At the r2SCAN level, cubic AuCd2Zn (Fm-3m, no. 225) shows a square root of the Fermi-surface average of v_F² of 15.14 10⁵ m/s, a Drude plasma frequency for E ∥ a of 8.91 eV, a b-axis plasma energy ħω_p of 8.91 eV and a plasma frequency along the c axis of 8.91 eV.
According to r²SCAN+U, Ni3SiO6 (R3) has an E_f of -1.63 eV per atom.